First-principles data

Calculations on one He atom in In₂O₃ with an amorphous structure (at one cell's bottleneck, in a ring of 5 In and 5 O atoms, centred 1.41 Å from the nearest atom of the undisturbed glass, closest contact He to O 2.04 Å, at the transition state) with r2SCAN+rVV10 (remark: a learned potential made the glass; bonds of the glass change) yield a helium partial charge from Bader analysis of -0.04 e, a maximum atomic displacement of the glass of 1.20 angstrom and a glass deformation energy E_def of 0.97 eV.

With r2SCAN+rVV10, we obtain for one He atom in amorphous SnO2 (at one cell's lowest site, centred 2.7 Å from the nearest atom of the undisturbed glass, closest contact He to O 2.71 Å, at rest) (remark: a learned potential made the glass) a helium partial charge from Bader analysis of -0.02 e, a maximum atomic displacement of the glass of 0.02 angstrom and a glass deformation energy E_def of 0.00 eV.

Calculations on He trapped at a vacancy of N in hexagonal TaN [P6̄2m] (He adjacent to 3 Ta and 1 N) with r2SCAN yield a net Bader charge of helium of -0.17 e and a Bader atomic volume of helium of 3.8 Å3.

Calculations on one He atom in La₂O₃ with an amorphous structure (solute at rest in its lowest-energy site in one amorphous cell, centred 2.8 Å from the nearest atom of the solute-free host, minimum solute–host separation r(He–La) = 2.82 Å) with r2SCAN+rVV10 (remark: a learned potential made the glass) yield a helium partial charge from Bader analysis of -0.03 e, a maximum atomic displacement of the glass of 0.03 angstrom and a glass deformation energy E_def of 0.00 eV.